Computed values

compound & symmetry & theory & elastic stiffness constant C$_{46}$ [GPa] \\
\hline
Co2(OH)3Br & C2/m & r2SCAN+U & 3.8 \\